DFT results

| Crystal | Space group | Functional | Result | experiment |
|---|---|---|---|---|
| monoclinic Pb$_{3}$(PO$_{4}$)$_{2}$ | Cm | GGA-PBE | ΔH$_{f}$ -1.86 eV atom⁻¹ | Pb3(PO4)2 (C2/c): formation enthalpy -620.3 kcal/mol (single crystal, 298 K) |
| K3AuO | Pm-3m | DD-r2SCANH with spin-orbit coupling | E$_{g}$^dir − E$_{g}$ (DD-r2SCANH) 0.07 eV | - |
| NaSbO3 | Fd-3m | r2SCAN+rVV10 | calculated E$_{g}$^dir 2.68 eV | NaSbO3 (ilmenite, R-3): band gap 3.6 eV |
| Na3VO4 | P-43n | r²SCAN | cell volume per atom 13.8 Å3/atom | - |
| cubic Sc$_{3}$CdN | Pm-3m | r²SCAN | net spin moment 0.00 μ_B/atom | - |
| tetragonal ZrAsS | P4/nmm | r²SCAN | volumetric mass density 5.96 g/cc; energy relative to the most stable decomposition products 133 meV atom⁻¹; cohesion energy 5.12 eV atom⁻¹; electronic density of states at the Fermi level N(E$_{F}$) 0.40 per eV per atom | - |
| orthorhombic TcAl$_{2}$ | Cmcm | r²SCAN | volumetric mass density 5.88 g/cc; energy relative to the most stable decomposition products -21 meV atom⁻¹; cohesion energy 5.00 eV atom⁻¹; electronic density of states at the Fermi level N(E$_{F}$) 0.12 per eV per atom | - |
| monoclinic LiSrVO$_{4}$ | P2$_{1}$/c | r²SCAN | ΔH$_{f}$ -2.89 eV atom⁻¹ | - |
| InVO4 | I-4 | r²SCAN | ΔH$_{f}$ -2.11 eV atom⁻¹ | - |
| monoclinic MgF$_{2}$·5H$_{2}$O | C2/c | r2SCAN+D3 | volumetric mass density 1.86 g/cc; energy relative to the most stable decomposition products 25 meV atom⁻¹ | - |
| LaZn5 | P6/mmm | r²SCAN | calculated E$_{g}$ 0.00 eV | - |
| triclinic NaH$_{2}$BS$_{3}$O$_{12}$ | P1 | DD-r2SCANH | calculated E$_{g}$ 11.27 eV | - |
| orthorhombic Ta$_{3}$Ni$_{4}$IrPt$_{2}$ | Pmmn | r²SCAN | modulus of elasticity in shear 80 GPa; modulus of elasticity 217 GPa | - |
| monoclinic NaPdF$_{4}$ | P2$_{1}$/c | r²SCAN | volumetric mass density 4.19 g/cc; energy relative to the most stable decomposition products 10 meV atom⁻¹; cohesion energy 3.48 eV atom⁻¹ | - |
| monoclinic LiFeBr$_{4}$ | P2$_{1}$/c | r2SCAN+rVV10 | net spin moment 0.00 μ_B/atom | - |
| trigonal CuCrF$_{6}$ | P312 | r2SCAN+U | ΔH$_{f}$ -2.35 eV atom⁻¹ | - |